r²SCAN ΔSCF on r²SCAN+rVV10 geometries gives a surface O atom (bonded to Si; accepting an H bond from N, accepting an H bond from O; level with the adsorbate-free surface's top heavy atom) beside reacted Nb(NtBu)(NEt2)3 (turned into C16H41N4Nb (with H2 from the slab, on O)) on silanol-terminated SiO2 (α-cristobalite, (101) face) with 4.9 single ≡Si–OH sites per nm² (coverage = 0.61/nm2) (remark: its lab check passed, but had no case like this; other products may be lower) an O 1s core-level binding energy (CLBE, from the surface's pre-adsorption vacuum level, aligned to one measured peak) of 535.06 eV, an O 1s BE shift from the substrate signal of -2.92 eV, an initial-state contribution to the O 1s core-level shift relative to the substrate peak of -2.23 eV and a core-hole screening contribution to the O 1s BE shift relative to the substrate signal of -0.69 eV.